Calculated properties

Formula  Symmetry  Method  Remark  Minimum optical phonon frequency ω<sub>min</sub> at the Γ point (imaginary modes negative) [cm-1]
Ca<sub>5</sub>O<sub>4</sub>Se  C2/m  SevenNet-l3i5 (machine-learned potential)  -  100.7
LaLuNi<sub>4</sub>Ga<sub>2</sub>  P-6m2  HSE12s  -  53.05
Mn<sub>2</sub>Co<sub>3</sub>Au<sub>3</sub>  Pmmm  hybrid DFT (HSE06)  doubtful: it relaxed to a cell whose proportions differ from the given one's by over 8%  66.08
In2AgP  Cmcm  PET-OMAD-S (machine-learned potential)  doubtful: it relaxed to a cell whose proportions differ from the given one's by over 8%  -51.97